First-principles data

compound  symmetry  case  method  remark  result  measured
SrCu₂Ga (112̄0)  #166  8.5 Å film  PBE+D3(BJ)  -  average DOS within approximately ±0.2 eV of the Fermi level 0.681 states/eV per atom  -
Fe3WCo2Ni2  Cmm2  -  MACE-MPA-0 (machine-learned potential)  -  K0 188 GPa  -
ZrSc₂Ru₃P₃  #38  -  MACE-MPA-0 (machine-learned potential)  doubtful: the cell and its end members may not have kept one structure  enthalpy of mixing ΔH_mix from the P6̄2m end members ScRuP and ZrRuP -2.479 meV/atom  -
3R-tungsten disulphide  #160  -  PBE0@PBE  -  calculated minimum vertical band gap 3.095 eV  smallest direct gap 2.06 eV (3R, 77 K, A exciton transition energy, exciton binding not added)